Zr3TiGe4Si4 (C222)
functional: PET-OMat-S (machine-learned potential)
incompressibility: 116 GPa

Ga5N2Sb3 (C2)
functional: MACE-MPA-0 (machine-learned potential)
incompressibility: 54 GPa

Se (C2)
functional: PBE+D3(BJ)
incompressibility: 27 GPa
experiment: Se (P3121): bulk modulus = 7.9 GPa (298 K, isothermal, crystalline)

In2AlGaO6 (R3)
functional: DFT-PBEsol
incompressibility: 195 GPa